{"formula": "perovskite CaTiO3 with 4 Zr for Ti in 8 formula units", "case": "one quasi-random cell, stress-free, space group P1, pseudocubic axes a ≤ b ≤ c, single domain at 0 K and fixed strain", "xc": "DFT-PBEsol", "remark": "the same calculation in r2SCAN+rVV10 missed its lab check; the cell is polar, so this may be a frozen ferroelectric's response; r2SCAN+rVV10 overestimates undoped CaTiO3's permittivity", "a-axis large-signal dielectric constant κ for a ±1 MV/cm field swing": 75.4, "field-induced polarization along a at 1 MV/cm (stiffer sense) [μC/cm²]": 6.34, "stored energy density at 1 MV/cm along a (stiffer field polarity) [J/cm³]": 2.98, "polarization change ΔP along a under 1 MV/cm applied in the dielectrically softer sense [μC/cm²]": 6.83, "energy storage density at 1 MV/cm along the a axis, in the softer sense [J/cm³]": 3.27}
{"formula": "rutile (100) TiO₂/SiO₂ SL", "case": "7/1 periodicity in cation planes, lattice fixed at its zero-stress parameters, space group P2/m, directions as in ideal rutile, single domain at T = 0 K", "xc": "DFT-PBEsol", "remark": "the same calculation in r2SCAN+rVV10 missed its lab check; undoped rutile TiO2 comes out much too soft", "k value normal to the layers between fields of ±1 MV/cm": 83.3, "polarization change ΔP_⊥ under 1 MV/cm applied normal to the layers [μC/cm²]": 7.29, "stored energy density ∫E dP from 0 to 1 MV/cm normal to the layers [J/cm³]": 3.61}
{"formula": "rutile-structured TiO₂", "case": "(100) film strained 50% of the way to the lattice of MoO2, space group C2, the ideal rutile cell's axes, single domain at 0 K and fixed strain", "xc": "DFT-PBEsol", "remark": "the same calculation in r2SCAN+rVV10 missed its lab check; its symmetry isn't settled; undoped rutile TiO2 comes out much too soft", "out-of-plane dielectric constant between fields of ±1 MV/cm": 195, "electric-field-induced polarisation normal to the film plane at 1 MV/cm [μC/cm²]": 17.18, "ESD (1 MV/cm, field normal to film) [J/cm³]": 9.19}
{"formula": "Ruddlesden-Popper Sr3Ti2O7", "case": "(001) film at +2% biaxial strain, space group Cmc21, the ideal Ruddlesden-Popper cell's axes a ≤ b, single domain at 0 K and fixed strain", "xc": "DFT (LDA)", "remark": "the same calculation in r2SCAN+rVV10 missed its lab check; functionals give different space groups; the cell is polar, so this may be a frozen ferroelectric's response", "out-of-plane dielectric constant between fields of ±1 MV/cm": 22.9, "electric-field-induced polarisation normal to the film plane at 1 MV/cm [μC/cm²]": 1.94, "ESD (1 MV/cm, field normal to film) [J/cm³]": 0.97}
{"formula": "Ruddlesden-Popper Sr₂TiO₄ with 1 Sr replaced by Pb per 4 formula units", "case": "stress-free, space group Cm, the ideal Ruddlesden-Popper cell's axes a ≤ b, single domain at 0 K and fixed strain", "xc": "r2SCAN+rVV10 with PBEsol's Born charges and ε∞", "remark": "this method missed its lab check; the cell is polar, so this may be a frozen ferroelectric's response", "a-axis large-signal dielectric constant κ for a ±1 MV/cm field swing": 80.2, "induced polarization P_ind (1 MV/cm, E ∥ a) [μC/cm²]": 7.01, "a-axis stored energy density U at 1 MV/cm [J/cm³]": 3.42}
{"formula": "perovskite (CaTiO₃)_8 cell with 2 H inserted interstitially and 1 of the Ca sites left empty", "case": "0 K clamped monodomain response, lowest-energy atomic arrangement found, zero-stress geometry in P1, axes a_pc ≤ b_pc ≤ c_pc", "xc": "DFT-PBEsol", "remark": "the same calculation in r2SCAN+rVV10 missed its lab check; seems to include a switch that may be irreversible; the cell is polar, so this may be a frozen ferroelectric's response; r2SCAN+rVV10 overestimates undoped CaTiO3's permittivity", "dielectric constant along b between fields of ±1 MV/cm": 174, "induced polarisation along the b axis at 1 MV/cm, in the stiffer sense [μC/cm²]": 10.73, "charged energy density for a b-axis field of 1 MV/cm with the dielectrically stiffer polarity [J/cm³]": 4.55, "field-induced polarization at 1 MV/cm along b in the softer sense [μC/cm²]": 19.96, "energy storage density at 1 MV/cm along b, in the softer direction [J/cm³]": 8.95}
{"formula": "anatase TiO₂:Ce (1 Ce_Ti per 8 f.u.)", "case": "stress-free, space group Cmm2, the ideal anatase cell's axes a ≤ b, single domain at 0 K and fixed strain", "xc": "r2SCAN+rVV10 with PBEsol's Born charges and ε∞", "remark": "this method missed its lab check; functionals give different space groups; the cell is polar, so this may be a frozen ferroelectric's response", "a-axis large-signal dielectric constant κ for a ±1 MV/cm field swing": 86.9, "induced polarization P_ind (1 MV/cm, E ∥ a) [μC/cm²]": 7.61, "a-axis stored energy density U at 1 MV/cm [J/cm³]": 2.93}
{"formula": "rutile TiO2", "case": "(111) film at -3% biaxial strain, space group Cm, the ideal rutile cell's axes a ≤ b, single domain at 0 K and fixed strain", "xc": "DFT-PBEsol", "remark": "the same calculation in r2SCAN+rVV10 missed its lab check; functionals disagree on how polar it is; seems to include a switch that may be irreversible; the cell is polar, so this may be a frozen ferroelectric's response; undoped rutile TiO2 comes out much too soft", "out-of-plane dielectric constant between fields of ±1 MV/cm": 370, "out-of-plane induced polarization at 1 MV/cm (stiffer sense) [μC/cm²]": 10.01, "capacitive energy density at 1 MV/cm (E ⊥ film plane, stiffer bias direction) [J/cm³]": 4.57}
{"formula": "Be-doped rock-salt MgO (1 Be replacing Mg in 16 formula units)", "case": "(001) film at -2% biaxial strain, space group Cm, pseudocubic axes a ≤ b, single domain at 0 K and fixed strain", "xc": "r2SCAN+rVV10 with PBEsol's Born charges and ε∞", "remark": "not checked against measurements; r2SCAN+rVV10 misses the rise in permittivity seen in real (Be,Mg)O films", "out-of-plane dielectric constant between fields of ±1 MV/cm": 11.9, "electric-field-induced polarisation normal to the film plane at 1 MV/cm [μC/cm²]": 0.96, "ESD (1 MV/cm, field normal to film) [J/cm³]": 0.48}
{"formula": "perovskite compound CaHfO₃", "case": "(110) film, biaxial ε_∥ = -2%, SG Pnma, pc axes a ≤ b, monodomain, 0 K, const. strain", "xc": "DFT (LDA)", "remark": "not checked against measurements", "out-of-plane dielectric constant between fields of ±1 MV/cm": 23.9, "electric-field-induced polarisation normal to the film plane at 1 MV/cm [μC/cm²]": 2.02, "ESD (1 MV/cm, field normal to film) [J/cm³]": 1.01}
{"formula": "Ruddlesden–Popper (RP) compound Sr₂ZrO₄", "case": "film orientation: (001), biaxial strain: +2%, SG: P42/ncm, axes: ideal RP cell, a ≤ b, T: 0 K, single domain, constant strain", "xc": "r2SCAN+rVV10 with PBEsol's Born charges and ε∞", "remark": "not checked against measurements", "out-of-plane dielectric constant between fields of ±1 MV/cm": 13.6, "electric-field-induced polarisation normal to the film plane at 1 MV/cm [μC/cm²]": 1.11, "ESD (1 MV/cm, field normal to film) [J/cm³]": 0.56}
{"formula": "perovskite SrTiO3 with 1 N for O and 1 F for O in 8 formula units", "case": "lowest arrangement found, stress-free, space group P1, pseudocubic axes a ≤ b ≤ c, single domain at 0 K and fixed strain", "xc": "DFT (LDA)", "remark": "the same calculation in r2SCAN+rVV10 missed its lab check; functionals disagree on how polar it is; the cell is polar, so this may be a frozen ferroelectric's response; its symmetry isn't settled; omits the quantum motion that keeps real SrTiO3 non-polar", "a-axis large-signal dielectric constant κ for a ±1 MV/cm field swing": 160, "field-induced polarization along a at 1 MV/cm (stiffer sense) [μC/cm²]": 12.32, "stored energy density at 1 MV/cm along a (stiffer field polarity) [J/cm³]": 5.16, "polarization change ΔP along a under 1 MV/cm applied in the dielectrically softer sense [μC/cm²]": 15.84, "energy storage density at 1 MV/cm along the a axis, in the softer sense [J/cm³]": 6.11}
{"formula": "rutile TiO₂ supercell (12 formula units) containing 1 oxygen vacancy and 2 Sc substituting for Ti", "case": "lowest arrangement found, stress-free, space group Pm, the ideal rutile cell's axes a ≤ b, single domain at 0 K and fixed strain", "xc": "r2SCAN+rVV10 with PBEsol's Born charges and ε∞", "remark": "this method missed its lab check; the rutile cell can't hold a distortion that may lower it; seems to include a switch that may be irreversible; the cell is polar, so this may be a frozen ferroelectric's response; undoped rutile TiO2 comes out much too soft", "differential permittivity along c averaged over fields from −1 to +1 MV/cm": 150, "field-induced polarization at 1 MV/cm along c (stiffer field polarity) [μC/cm²]": 5.79, "capacitive energy density on charging to 1 MV/cm along +c or −c, whichever is dielectrically stiffer [J/cm³]": 2.77, "change in c-axis polarization on applying 1 MV/cm along c with the softer polarity [μC/cm²]": 20.53, "dielectric energy storage density at 1 MV/cm along the more polarizable of the +c and −c directions [J/cm³]": 9.31}
{"formula": "rutile TiO₂ supercell (8 formula units) containing 1 titanium vacancy and 4 F substituting for O", "case": "lowest arrangement found, stress-free, space group C2/m, the ideal rutile cell's axes a ≤ b, single domain at 0 K and fixed strain", "xc": "DFT (LDA)", "remark": "the same calculation in r2SCAN+rVV10 missed its lab check; undoped rutile TiO2 comes out much too soft", "dielectric constant along b between fields of ±1 MV/cm": 70.7, "P(1 MV/cm) − P(0) along b [μC/cm²]": 6.17, "b-axis energy storage density (ESD) at 1 MV/cm [J/cm³]": 3.05}
{"formula": "anatase TiO₂:Hf (1 Hf_Ti per 8 f.u.)", "case": "(101) film at +2% biaxial strain, space group P1, the ideal anatase cell's axes, single domain at 0 K and fixed strain", "xc": "r2SCAN+rVV10 with PBEsol's Born charges and ε∞", "remark": "this method missed its lab check; the cell is polar, so this may be a frozen ferroelectric's response", "out-of-plane dielectric constant between fields of ±1 MV/cm": 51.0, "out-of-plane induced polarization at 1 MV/cm (stiffer sense) [μC/cm²]": 4.35, "capacitive energy density at 1 MV/cm (E ⊥ film plane, stiffer bias direction) [J/cm³]": 2.14}
{"formula": "SrTiO₃ (perovskite) with vacancy concentrations of 1/4 V_Ti and 2/4 V_O per formula unit", "case": "Cm symmetry, lowest in energy of the configurations tested, zero-stress cell, axes a_pc ≤ b_pc ≤ c_pc, single domain at constant strain and 0 K", "xc": "DFT (LDA)", "remark": "the same calculation in r2SCAN+rVV10 missed its lab check; functionals disagree on whether it's polar; the cell is polar, so this may be a frozen ferroelectric's response; omits the quantum motion that keeps real SrTiO3 non-polar", "differential permittivity along c averaged over fields from −1 to +1 MV/cm": 78.9, "polarization change ΔP along c under an applied field of 1 MV/cm [μC/cm²]": 6.90, "energy storage density at 1 MV/cm along c [J/cm³]": 2.82}